DFT results

[r2SCAN] Sr2ZnO3 (space group Immm), N_O (next to 1 Zn), 1 in 15: substitution energy = 5.03 eV
[SevenNet-0 (machine-learned potential)] CaNi2Cu4 (space group I4/mmm), Au_Ni, 1 in 8: substitution energy = -0.34 eV
[HSE06] In7GaP4As4 (space group Pmm2), Se_As (next to 4 In), 1 in 8 (remark: doubtful: it includes the strain energy of another functional's geometry): substitution energy = 0.44 eV
[HSE06] V2Ru (space group I4/mmm), Fe substituting for Ru, 1 in 9 (remark: doubtful: it includes the strain energy of another functional's geometry): substitution energy = 2.15 eV
[r2SCAN+D4] Ca3Sb2S4Te2 (space group R-3m), P_S (next to 3 Ca and 3 Sb), 1 in 16: substitution energy = 2.13 eV
[PET-OMAD-S (machine-learned potential)] Pt5Se6Te4 (space group P3m1), Cl_Se (site 4 of 6), 1 in 18 (remark: doubtful: it includes the strain energy of another functional's geometry): substitution energy = 0.48 eV
[HSE06] Y2TeSe (space group P63/mmc), S_Se, 1 in 8: substitution energy = -0.47 eV
[HSE06] paratellurite (tellurium dioxide), Mn_Te, 1 in 16 (remark: doubtful: it includes the strain energy of another functional's geometry): substitution energy = -0.27 eV
[LDA] Cu3N (space group Pm-3m), Ti substituting for Cu, 1 in 24 (remark: doubtful): substitution energy = -0.35 eV
[PBEsol] W5Al2C3 (space group R-3m), Mo_W (site 3 of 3), 1 in 20 (remark: doubtful: the cells may differ in a second way, such as a distortion that only some of them made, so their differences needn't come from the stated change): substitution energy = -0.66 eV
[PET-OMat-S+D3(BJ) (machine-learned potential)] Mg2SiTe4 (space group I-42m), Sb_Te, 1 in 20: substitution energy = 1.55 eV
[HSE06] CaAg6Al6 (space group C2/m), In_Ag (site 3 of 3), 1 in 12 (remark: doubtful): substitution energy = 0.67 eV
[PET-OMat-S (machine-learned potential)] Ni6In2SnSb (space group P-6m2), Pt substituting for Ni (next to 2 In, 6 Ni and 3 Sb), 1 in 24: substitution energy = 0.36 eV
[optPBE-vdW] Ba3Au2Zn2P4 (space group P-3m1), Hg_Zn, 1 in 8 (remark: doubtful: it includes the strain energy of another functional's geometry): substitution energy = 0.78 eV
[r2SCAN] Nb2CSi (space group P63/mmc), V substituting for Nb, 1 in 16: substitution energy = 0.34 eV
[r2SCAN+rVV10] VMn3Te8, Ga_Mn in a sheet, 1 in 9 (remark: doubtful: it includes the strain energy of another functional's geometry): substitution energy = 1.03 eV
[r2SCAN+rVV10] Ba2Ag2Se3 (space group P-1), Pb substituting for Ag (site 2 of 2), 1 in 8 (remark: doubtful: it includes the strain energy of another functional's geometry): substitution energy = 1.09 eV
[r2SCAN] RbNaPtAs2 (space group Cmcm), Si_As, 1 in 16: substitution energy = 0.72 eV
[PBEsol] δ′-niobium nitride, B_N, 1 in 18: substitution energy = 1.89 eV
[r2SCAN+SOC] CaPtGeSi2 (space group I4mm), Zn substituting for Ge, 1 in 9 (remark: doubtful: it includes the strain energy of another functional's geometry): substitution energy = 0.34 eV
[r2SCAN] TiTaW (space group P3m1), Mo_Ta, 1 in 9: substitution energy = -0.24 eV
[LDA] Li2MgCl4 (space group Cmmm), Zn_Mg, 1 in 4 (remark: doubtful: it includes the strain energy of another functional's geometry): substitution energy = 2.43 eV
[r2SCAN+rVV10] diamond cubic tin, Co_Sn, 1 in 32: substitution energy = 1.92 eV
[HSE06] Sr2Zn2As3 (space group C2/m), Al_Zn (site 1 of 2), 1 in 12: substitution energy = 0.32 eV
[PBEsol] SrCu2SnSb2 (space group P-3m1), Te_Sb, 1 in 8: substitution energy = -0.30 eV
[PET-OMat-S (machine-learned potential)] indium sulfide (space group R-3c), Se_S, 1 in 24: substitution energy = 0.17 eV
[r2SCAN] HfSnPtS6, Al_Pt in a sheet, 1 in 4: substitution energy = -0.70 eV
[r2SCAN] orthorhombic Ba2SiO4 (space group Pnma), Sr substituting for Ba (7-fold site), 1 in 8: substitution energy = -0.17 eV
[r2SCAN] Sc3In2Al3N8 (space group P2/m), Sn substituting for Al (site 1 of 2), 1 in 6: substitution energy = 4.61 eV
[BEEF-vdW] Ga3AlN3As (space group Cm), In_Al (site 1 of 2), 1 in 4 (remark: doubtful: it includes the strain energy of another functional's geometry): substitution energy = 2.33 eV
[HSE06] silver indium telluride (space group I-42d), I_Te, 1 in 16 (remark: doubtful): substitution energy = 0.94 eV
[SevenNet-0+D3(BJ) (machine-learned potential)] In2Ti2O7 (space group C2/m), S_O (2-fold site), 1 in 21: substitution energy = 3.14 eV